Calculated properties

1. K2Ag2ZrTe4 (#21): r2SCAN bulk elastic modulus 21 GPa
2. Y2Au2Pb (#136): PET-OMat-S (machine-learned potential) bulk elastic modulus 69 GPa
3. Fe6Pt2PdNi (#99): MACE-MPA-0 (machine-learned potential) bulk elastic modulus 183 GPa
4. Ti2PtAl3 (Cmmm): PET-OMAD-S (machine-learned potential) bulk elastic modulus 134 GPa